Calculated properties

optPBE-vdW gives tetragonal ordered Ta0.2Nb0.8W [P4/mmm, No. 123] an average volume per atom of 17 Å3/atom. PET-OMat-S (machine-learned potential) gives tetragonal Fe1 Lu4 Mg3 [P4/mmm, No. 123] an average volume per atom of 24 Å3/atom.